Simulation summary

TaAg2Al3 intermetallic (P4mm); MACE-MPA-0 (machine-learned potential) (remark: doubtful: the cell is unstable against strain in DFT); B0 110 GPa
Na2Li2SnO4 (C2/m); GGA-PBEsol; B0 70 GPa